Formula & Symmetry & Functional & Result \\
\hline
C2H8B2F6LiNO & Cmcm & r2SCAN+rVV10 & B quadrupolar coupling magnitude 0.424 MHz; maximum boron nuclear quadrupole resonance (NQR) frequency 0.213 MHz; EFG V$_{zz}$ (C) 3.60 ×10²¹ V/m²; C quadrupolar asymmetry parameter η$_Q$ 0.01; EFG V$_{zz}$ (O) -13.8 ×10²¹ V/m²; O quadrupolar asymmetry parameter η$_Q$ 0.86 \\
WMg$_2$Na$_2$O$_6$ & C2/m, No. 12 & r2SCAN & E$_{hull}$ 74 meV/atom; atomization energy per atom 5.28 eV atom⁻¹; mass per unit volume 4.84 g/cm^3; DFT+SOC formation energy -2.491 eV atom⁻¹ \\
Cu$_2$Rb$_3$F$_7$ & I4/mmm, No. 139 & HSE06 & theoretical E$_{gap}$ 2.74 eV \\
AlVTi$_2$ & P4/mmm, No. 123 & r2SCAN & unscreened Drude plasma energy 2.80 eV; lowest principal unscreened plasma frequency 2.31 eV; energy of the lowest plasmon mode 16.71 eV; absorptance averaged over the solar spectrum in the opaque limit 45 %; fraction of daylight transmitted by a 10-nm-thick film 17 %; width of the hyperbolic region 0.00 eV \\
AuPd$_5$Fe$_4$ & P4/mmm, No. 123 & r2SCAN & real permittivity ε′ at 633 nm -8.2; ε″(633 nm) 21 \\
Sr2VMoO6 & P2/m & r2SCAN+U & volume 12.2 Å3/atom \\
AlGeSe & R$\bar{3}$m, No. 166 & r2SCAN + SOC & valence-band spin-splitting energy 0.00 meV; valence-band spin-splitting coefficient α 0.00 eV Å; spin-splitting energy ΔE (CB) 0.00 meV; spin-splitting coefficient α for conduction electrons 0.00 eV Å \\
Ga$_5$ZnBa$_2$ & Cmcm, No. 63 & r2SCAN & Ga 4p electron count per atom (filled states) 2.4; mean energy of the filled gallium 4p states measured from the Fermi level -2.64 eV \\